Simulation summary

LAK with a full core hole on r2SCAN geometries predicts that an O atom (of a hydroxyl; neighbours In at 2.19 Å (which has 6 O), In at 2.20 Å (6 O); H at 0.965 Å; 0.97 Å from the defect) at interstitial H (charge +1; as a hydroxyl; nearest metals In at 2.7 Å, In at 2.7 Å, Ga at 2.9 Å, In at 3.6 Å and Ga at 4.0 Å) in amorphous InGaZnO4 of low density (5.53 g/cm³) (1 eV broadening, energy scale calibrated to ZnO's measured peak) (remark: such values missed their lab check; a learned potential made the glass) has an onset of the O K-edge absorption (where the cross-section reaches 0.25 Mb) of 532.54 eV, a centroid of the O K-edge absorption (over 528 to 548 eV) of 539.06 eV, a peak energy of the O K-edge absorption (1st of 4 peaks) of 534.3 eV, a peak energy of the O K-edge absorption (2nd of 4 peaks) of 537.6 eV, a peak energy of the O K-edge absorption (3rd of 4 peaks) of 539.7 eV and a peak energy of the O K-edge absorption (4th of 4 peaks) of 544.7 eV.
r2SCAN with a full core hole predicts that an O atom (neighbours Zn at 1.91 Å (which has 4 O), Zn at 2.03 Å (5 O), In at 2.16 Å (6 O), Zn at 2.28 Å (5 O)) in In-Ga-Zn oxide (amorphous, 3:1:1 metal atomic ratio) (pristine structure from quench run 1, 1 eV line broadening, absolute energy scale set by the measured peak of ZnO) (remark: such values missed their lab check; a learned potential made the glass) has an onset of the O K-edge absorption (where the cross-section reaches 0.25 Mb) of 531.77 eV, a centroid of the O K-edge absorption (over 528 to 548 eV) of 538.37 eV, a peak energy of the O K-edge absorption (1st of 5 peaks) of 534.3 eV, a peak energy of the O K-edge absorption (2nd of 5 peaks) of 537.7 eV, a peak energy of the O K-edge absorption (3rd of 5 peaks) of 540.6 eV and a peak energy of the O K-edge absorption (4th of 5 peaks) of 542.4 eV.
LAK with a full core hole on r2SCAN geometries gives a hydroxyl's O at interstitial H (charge +1) in amorphous In-Zn-O with In:Zn = 1:1 (remark: such values missed their lab check; a learned potential made the glass; some sites aren't minima in HSE06; most sites include a lasting rearrangement of the glass) an onset of the O K-edge absorption (where the cross-section reaches 0.25 Mb, with 1 eV broadening, calibrated to ZnO's measured peak, mean over 15 sites) of 533.23 eV, an onset of the O K-edge absorption (where the cross-section reaches 0.25 Mb, with 1 eV broadening, calibrated to ZnO's measured peak, lowest of 15 sites) of 532.38 eV, an onset of the O K-edge absorption (where the cross-section reaches 0.25 Mb, with 1 eV broadening, calibrated to ZnO's measured peak, highest of 15 sites) of 533.94 eV, a scatter (1σ) of the onset of the O K-edge absorption (over 15 sites) of 0.43 eV, an onset of the O K-edge absorption (where the cross-section reaches 0.25 Mb, with 1 eV broadening, calibrated to ZnO's measured peak, mean over the 5 sites where it's bonded to 2 In and 1 Zn) of 533.14 eV and an onset of the O K-edge absorption (where the cross-section reaches 0.25 Mb, with 1 eV broadening, calibrated to ZnO's measured peak, mean over the 4 sites where it's bonded to 3 In) of 532.98 eV.
LAK with a full core hole on r2SCAN geometries gives an O atom (neighbours Ga at 1.83 Å (which has 5 O), Zn at 1.94 Å (5 O), Zn at 2.10 Å (5 O), In at 2.17 Å (6 O)) in In-Ga-Zn oxide (amorphous, 4:1:1 metal atomic ratio) (pristine structure from quench run 2, 1 eV line broadening, absolute energy scale set by the measured peak of ZnO) (remark: such values missed their lab check; a learned potential made the glass) an onset of the O K-edge absorption (where the cross-section reaches 0.25 Mb) of 532.07 eV, a centroid of the O K-edge absorption (over 528 to 548 eV) of 539.17 eV, a peak energy of the O K-edge absorption (1st of 3 peaks) of 533.6 eV, a peak energy of the O K-edge absorption (2nd of 3 peaks) of 535.7 eV and a peak energy of the O K-edge absorption (3rd of 3 peaks) of 542.0 eV.
r2SCAN with half a core hole gives an O atom (neighbours Ga at 1.90 Å (which has 5 O), In at 2.04 Å (5 O), In at 2.20 Å (6 O)) in In-Ga-Zn oxide (amorphous, 3:1:2 metal atomic ratio) (pristine structure from quench run 2, 1 eV line broadening, absolute energy scale set by the measured peak of ZnO) (remark: such values missed their lab check; a learned potential made the glass) an onset of the O K-edge absorption (where the cross-section reaches 0.25 Mb) of 531.52 eV, a centroid of the O K-edge absorption (over 528 to 548 eV) of 538.45 eV and a peak energy of the O K-edge absorption (the only peak) of 538.1 eV.
r2SCAN with half a core hole gives an O atom (neighbours Ga at 1.82 Å (which has 4 O), In at 2.03 Å (5 O), Zn at 2.16 Å (5 O)) in In-Ga-Zn oxide (amorphous, 1:3:6 metal atomic ratio) (pristine structure from quench run 1, 1 eV line broadening, absolute energy scale set by the measured peak of ZnO) (remark: such values missed their lab check; a learned potential made the glass) an onset of the O K-edge absorption (where the cross-section reaches 0.25 Mb) of 531.29 eV, a centroid of the O K-edge absorption (over 528 to 548 eV) of 538.68 eV, a peak energy of the O K-edge absorption (1st of 3 peaks) of 536.3 eV, a peak energy of the O K-edge absorption (2nd of 3 peaks) of 539.6 eV and a peak energy of the O K-edge absorption (3rd of 3 peaks) of 546.0 eV.
LAK with a full core hole on r2SCAN geometries predicts that an O atom (neighbours Zn at 1.99 Å (which has 4 O), In at 2.17 Å (5 O), In at 2.28 Å (6 O), In at 2.38 Å (6 O); 2.6 Å from the defect) at an O vacancy (charge +2; the missing O was bonded to 3 In; nearest metals In at 2.4 Å, In at 2.6 Å, In at 2.9 Å, In at 2.9 Å and Zn at 3.2 Å) in In-Ga-Zn oxide (amorphous, 10:1:1 metal atomic ratio) (1 eV broadening, energies calibrated against the measured ZnO peak) (remark: such values missed their lab check; a learned potential made the glass) has an onset of the O K-edge absorption (where the cross-section reaches 0.25 Mb) of 531.10 eV, a centroid of the O K-edge absorption (over 528 to 548 eV) of 537.71 eV, a peak energy of the O K-edge absorption (1st of 2 peaks) of 532.6 eV and a peak energy of the O K-edge absorption (2nd of 2 peaks) of 538.9 eV.
r2SCAN with a full core hole gives an O atom (of a hydroxyl; neighbours Ga at 1.85 Å (which has 4 O), In at 2.11 Å (6 O); H at 1.003 Å; 1.0 Å from the defect) at interstitial H (charge +1; as a hydroxyl; nearest metals Ga at 2.5 Å, Ga at 2.5 Å, In at 2.6 Å, Ga at 2.9 Å and Ga at 3.3 Å) in amorphous In-Ga-Zn oxide (In:Ga:Zn = 1:2:1) (1 eV broadening, energy scale calibrated to ZnO's measured peak) (remark: such values missed their lab check; a learned potential made the glass) an onset of the O K-edge absorption (where the cross-section reaches 0.25 Mb) of 533.55 eV, a centroid of the O K-edge absorption (over 528 to 548 eV) of 540.01 eV, a peak energy of the O K-edge absorption (1st of 3 peaks) of 534.8 eV, a peak energy of the O K-edge absorption (2nd of 3 peaks) of 539.6 eV and a peak energy of the O K-edge absorption (3rd of 3 peaks) of 544.2 eV.
LAK with a full core hole on r2SCAN geometries gives an O atom (neighbours Zn at 1.93 Å (which has 5 O), Zn at 1.95 Å (4 O), Zn at 1.97 Å (4 O)) in In-Ga-Zn oxide (amorphous, 2:1:2 metal atomic ratio) (pristine structure from quench run 4, 1 eV line broadening, absolute energy scale set by the measured peak of ZnO) (remark: such values missed their lab check; a learned potential made the glass) an onset of the O K-edge absorption (where the cross-section reaches 0.25 Mb) of 531.62 eV, a centroid of the O K-edge absorption (over 528 to 548 eV) of 537.91 eV, a peak energy of the O K-edge absorption (1st of 2 peaks) of 534.6 eV and a peak energy of the O K-edge absorption (2nd of 2 peaks) of 545.0 eV.
LAK with a full core hole on r2SCAN geometries gives an O atom (neighbours Ga at 1.82 Å (which has 4 O), In at 2.14 Å (5 O), In at 2.19 Å (5 O)) in amorphous In-Ga-O with In:Ga = 3:1 (pristine structure from quench run 3, 1 eV line broadening, absolute energy scale set by the measured peak of ZnO) (remark: such values missed their lab check; a learned potential made the glass) an onset of the O K-edge absorption (where the cross-section reaches 0.25 Mb) of 531.65 eV, a centroid of the O K-edge absorption (over 528 to 548 eV) of 538.53 eV, a peak energy of the O K-edge absorption (1st of 3 peaks) of 533.8 eV, a peak energy of the O K-edge absorption (2nd of 3 peaks) of 538.1 eV and a peak energy of the O K-edge absorption (3rd of 3 peaks) of 541.0 eV.
LAK with a full core hole on r2SCAN geometries predicts that an O atom (neighbours Ga at 1.80 Å (which has 4 O), Ga at 1.96 Å (6 O), In at 2.09 Å (5 O)) in amorphous In-Ga-Zn oxide (In:Ga:Zn = 1:1:2) (defect-free, quenched sample 2, 1 eV broadening, energy scale calibrated to ZnO's measured peak) (remark: such values missed their lab check; a learned potential made the glass) has an onset of the O K-edge absorption (where the cross-section reaches 0.25 Mb) of 532.02 eV, a centroid of the O K-edge absorption (over 528 to 548 eV) of 538.94 eV, a peak energy of the O K-edge absorption (1st of 3 peaks) of 535.7 eV, a peak energy of the O K-edge absorption (2nd of 3 peaks) of 540.3 eV and a peak energy of the O K-edge absorption (3rd of 3 peaks) of 546.2 eV.
r2SCAN with a full core hole gives an O atom (neighbours Zn at 1.98 Å (which has 5 O), Zn at 1.99 Å (5 O), Zn at 2.00 Å (5 O), In at 2.12 Å (5 O)) in In-Ga-Zn oxide (amorphous, 5:1:6 metal atomic ratio) (pristine structure from quench run 4, 1 eV line broadening, absolute energy scale set by the measured peak of ZnO) (remark: such values missed their lab check; a learned potential made the glass) an onset of the O K-edge absorption (where the cross-section reaches 0.25 Mb) of 532.17 eV, a centroid of the O K-edge absorption (over 528 to 548 eV) of 538.74 eV, a peak energy of the O K-edge absorption (1st of 3 peaks) of 535.8 eV, a peak energy of the O K-edge absorption (2nd of 3 peaks) of 544.6 eV and a peak energy of the O K-edge absorption (3rd of 3 peaks) of 546.9 eV.
LAK with a full core hole on r2SCAN geometries predicts that an O atom (neighbours Ga at 1.82 Å (which has 4 O), Ga at 1.84 Å (4 O), Zn at 2.25 Å (5 O), Zn at 2.41 Å (5 O)) in In-Ga-Zn oxide (amorphous, 1:3:2 metal atomic ratio) (pristine structure from quench run 2, 1 eV line broadening, absolute energy scale set by the measured peak of ZnO) (remark: such values missed their lab check; a learned potential made the glass) has an onset of the O K-edge absorption (where the cross-section reaches 0.25 Mb) of 532.56 eV, a centroid of the O K-edge absorption (over 528 to 548 eV) of 538.54 eV, a peak energy of the O K-edge absorption (1st of 3 peaks) of 535.6 eV, a peak energy of the O K-edge absorption (2nd of 3 peaks) of 538.1 eV and a peak energy of the O K-edge absorption (3rd of 3 peaks) of 546.9 eV.
r2SCAN with half a core hole predicts that an O atom (neighbours Ga at 1.88 Å (which has 5 O), In at 2.07 Å (6 O), In at 2.20 Å (6 O)) in In-Ga-Zn oxide (amorphous, 2:1:1 metal atomic ratio) (pristine structure from quench run 1, 1 eV line broadening, absolute energy scale set by the measured peak of ZnO) (remark: such values missed their lab check; a learned potential made the glass) has an onset of the O K-edge absorption (where the cross-section reaches 0.25 Mb) of 531.35 eV, a centroid of the O K-edge absorption (over 528 to 548 eV) of 538.66 eV, a peak energy of the O K-edge absorption (1st of 4 peaks) of 533.9 eV, a peak energy of the O K-edge absorption (2nd of 4 peaks) of 536.0 eV, a peak energy of the O K-edge absorption (3rd of 4 peaks) of 540.8 eV and a peak energy of the O K-edge absorption (4th of 4 peaks) of 542.5 eV.
LAK with a full core hole on r2SCAN geometries predicts that an O atom (neighbours In at 2.12 Å (which has 6 O), In at 2.12 Å (5 O), In at 2.19 Å (5 O)) in amorphous In2O3 (defect-free, quenched sample 1, 1 eV broadening, energy scale calibrated to ZnO's measured peak) (remark: such values missed their lab check; a learned potential made the glass) has an onset of the O K-edge absorption (where the cross-section reaches 0.25 Mb) of 531.21 eV, a centroid of the O K-edge absorption (over 528 to 548 eV) of 538.05 eV, a peak energy of the O K-edge absorption (1st of 3 peaks) of 533.2 eV, a peak energy of the O K-edge absorption (2nd of 3 peaks) of 537.2 eV and a peak energy of the O K-edge absorption (3rd of 3 peaks) of 545.0 eV.
r2SCAN with a full core hole predicts that an O atom (neighbours Zn at 1.88 Å (which has 4 O), Zn at 2.02 Å (5 O), Zn at 2.06 Å (4 O), In at 2.32 Å (4 O); 3.4 Å from the defect) at an O vacancy (charge 0; the missing O was bonded to 1 In and 3 Zn; nearest metals Zn at 1.7 Å, In at 1.9 Å, Zn at 1.9 Å, Zn at 2.2 Å and Zn at 3.0 Å) in amorphous In-Zn-O with In:Zn = 1:3 (1 eV broadening, energies calibrated against the measured ZnO peak) (remark: such values missed their lab check; a learned potential made the glass; it may ionize in a larger cell) has an onset of the O K-edge absorption (where the cross-section reaches 0.25 Mb) of 531.32 eV, a centroid of the O K-edge absorption (over 528 to 548 eV) of 538.51 eV, a peak energy of the O K-edge absorption (1st of 4 peaks) of 533.3 eV, a peak energy of the O K-edge absorption (2nd of 4 peaks) of 536.2 eV, a peak energy of the O K-edge absorption (3rd of 4 peaks) of 538.5 eV and a peak energy of the O K-edge absorption (4th of 4 peaks) of 540.7 eV.
r2SCAN with half a core hole gives an O atom (neighbours Ga at 1.91 Å (which has 4 O), Ga at 1.91 Å (4 O), Ga at 1.99 Å (5 O), Ga at 2.23 Å (5 O)) in a-Ga₂O₃ (pristine structure from quench run 3, 1 eV line broadening, absolute energy scale set by the measured peak of ZnO) (remark: such values missed their lab check; a learned potential made the glass) an onset of the O K-edge absorption (where the cross-section reaches 0.25 Mb) of 533.21 eV, a centroid of the O K-edge absorption (over 528 to 548 eV) of 539.37 eV, a peak energy of the O K-edge absorption (1st of 3 peaks) of 534.9 eV, a peak energy of the O K-edge absorption (2nd of 3 peaks) of 538.1 eV and a peak energy of the O K-edge absorption (3rd of 3 peaks) of 543.5 eV.
r2SCAN with half a core hole predicts that an O atom (neighbours Ga at 1.82 Å (which has 4 O), Ga at 1.87 Å (4 O), Zn at 2.02 Å (5 O)) in In-Ga-Zn oxide (amorphous, 1:1:4 metal atomic ratio) (no defects, quench no. 2, restructured to lower energy, spectral broadening 1 eV, energy calibration based on the experimental peak position of ZnO) (remark: such values missed their lab check; a learned potential made the glass) has an onset of the O K-edge absorption (where the cross-section reaches 0.25 Mb) of 532.33 eV, a centroid of the O K-edge absorption (over 528 to 548 eV) of 539.16 eV, a peak energy of the O K-edge absorption (1st of 4 peaks) of 535.4 eV, a peak energy of the O K-edge absorption (2nd of 4 peaks) of 537.6 eV, a peak energy of the O K-edge absorption (3rd of 4 peaks) of 543.6 eV and a peak energy of the O K-edge absorption (4th of 4 peaks) of 545.7 eV.
r2SCAN with half a core hole gives an O atom (of a hydroxyl; neighbours In at 2.07 Å (which has 4 O), In at 2.18 Å (5 O); H at 0.981 Å; 0.98 Å from the defect) at interstitial H (charge +1; as a hydroxyl; nearest metals In at 2.6 Å, In at 2.7 Å, Ga at 2.8 Å, In at 2.8 Å and Ga at 2.9 Å) in amorphous In-Ga-O with In:Ga = 1:1 (1 eV broadening, energies calibrated against the measured ZnO peak) (remark: such values missed their lab check; a learned potential made the glass) an onset of the O K-edge absorption (where the cross-section reaches 0.25 Mb) of 532.71 eV, a centroid of the O K-edge absorption (over 528 to 548 eV) of 540.02 eV, a peak energy of the O K-edge absorption (1st of 2 peaks) of 534.1 eV and a peak energy of the O K-edge absorption (2nd of 2 peaks) of 539.7 eV.